Q: What does DFT (r2SCAN) give for Cu3Zn2Ga [Cmmm]?
A: The plasma frequency ω_p is 8.37 eV, the root-mean-square Fermi velocity is 12.8 ×10⁵ m/s, the ρλ is 9.37 ×10⁻¹⁶ Ω m², the lowest Drude plasma frequency is 8.03 eV, the ω_p,max is 8.75 eV and the product of resistivity and electron mean free path along the most favourable axis is 8.66 ×10⁻¹⁶ Ω m².

Task: estimate the r²SCAN+U+rVV10 result for TlCrBrCl2 [P4/mmm].
Answer: plasma frequency ω_p 2.35 eV, root-mean-square Fermi velocity 5.67 ×10⁵ m/s, ρλ 53.0 ×10⁻¹⁶ Ω m², lowest Drude plasma frequency 2.32 eV, ω_p,max 2.41 eV and product of resistivity and electron mean free path along the most favourable axis 51.9 ×10⁻¹⁶ Ω m²

Task: estimate the DFT (r2SCAN) result for Ta6V7 [R-3m].
Answer: plasma frequency ω_p 2.62 eV, root-mean-square Fermi velocity 1.91 ×10⁵ m/s, ρλ 15.6 ×10⁻¹⁶ Ω m², lowest Drude plasma frequency 2.09 eV, ω_p,max 2.85 eV and product of resistivity and electron mean free path along the most favourable axis 13.8 ×10⁻¹⁶ Ω m²

Task: estimate the DFT (r2SCAN) result for PrPdZn [P-62m].
Answer: plasma frequency ω_p 3.62 eV, root-mean-square Fermi velocity 4.05 ×10⁵ m/s, ρλ 16.4 ×10⁻¹⁶ Ω m², lowest Drude plasma frequency 3.11 eV, ω_p,max 4.46 eV and product of resistivity and electron mean free path along the most favourable axis 11.0 ×10⁻¹⁶ Ω m²

Task: estimate the DFT (r2SCAN) result for Ni2PdCu6 [P-6m2].
Answer: plasma frequency ω_p 6.31 eV, root-mean-square Fermi velocity 6.18 ×10⁵ m/s, ρλ 7.99 ×10⁻¹⁶ Ω m², lowest Drude plasma frequency 4.73 eV, ω_p,max 6.96 eV and product of resistivity and electron mean free path along the most favourable axis 6.39 ×10⁻¹⁶ Ω m²

Q: What does DFT (r2SCAN) give for VMnB2 [Pnma]?
A: The plasma frequency ω_p is 1.82 eV, the root-mean-square Fermi velocity is 1.50 ×10⁵ m/s, the ρλ is 23.7 ×10⁻¹⁶ Ω m², the lowest Drude plasma frequency is 1.66 eV, the ω_p,max is 1.91 eV and the product of resistivity and electron mean free path along the most favourable axis is 21.6 ×10⁻¹⁶ Ω m².

Task: estimate the r²SCAN+rVV10 result for Hg2Tl6Te3 [P-1].
Answer: plasma frequency ω_p 0.93 eV, root-mean-square Fermi velocity 3.34 ×10⁵ m/s, ρλ 199 ×10⁻¹⁶ Ω m², lowest Drude plasma frequency 0.54 eV, ω_p,max 1.08 eV and product of resistivity and electron mean free path along the most favourable axis 154 ×10⁻¹⁶ Ω m²

Task: estimate the DFT (r2SCAN) result for BaRh3P2 [C2/m].
Answer: plasma frequency ω_p 2.54 eV, root-mean-square Fermi velocity 3.02 ×10⁵ m/s, ρλ 24.8 ×10⁻¹⁶ Ω m², lowest Drude plasma frequency 1.62 eV, ω_p,max 2.94 eV and product of resistivity and electron mean free path along the most favourable axis 18.1 ×10⁻¹⁶ Ω m²